Simulation summary

crystal; space group; case; theory; remark; result
Ag5 Pt3; P4/mmm; -; WC; doubtful; D(E) averaged from about 0.2 eV below to about 0.2 eV above EF 0.741 states/eV per atom
Cd1 Cu2 Se1 Sn1 Te3; Cm; -1% uniaxial strain parallel to [100]; PBEsol; -; "D(E) averaged from about 0.2 eV below to about 0.2 eV above EF 0.065 states/eV per atom; E_strain 0.501 meV per atom; uniaxial stress (tension positive) -0.553 GPa"
Ru5CoNi2; I4/mmm; -; r2SCAN; -; "D(E) averaged from about 0.2 eV below to about 0.2 eV above EF 1.072 states/eV per atom; spin polarization around the Fermi energy 4.65 %; largest single-site spin moment (m_max) 1.725 μB"
Pt3 V2; Immm; under biaxial strain of +3% in the (100) plane, other dimensions fixed; r2SCAN; -; "D(E) averaged from about 0.2 eV below to about 0.2 eV above EF 0.821 states/eV per atom; E_strain 45.86 meV per atom; average in-plane normal stress (+ tensile, − compressive) 15.85 GPa"